Calculated properties

ZnNiTcO4 (P1) by HSE06 → largest magnitude of the magnetisation integrated over one Ni-centred atomic sphere 1.68 Bohr magnetons, largest magnitude of the magnetisation integrated over one Tc-centred atomic sphere 1.44 Bohr magnetons